First-principles data

Calculations on BaRh₂Zn [C2/m] with DFT (r2SCAN) yield a density of states within about 0.4 eV of the Fermi level of 0.685 states/eV per atom.
Calculations on ScZrS [P4/nmm] with PBEsol+SOC yield a calculated band gap of 0.0 eV.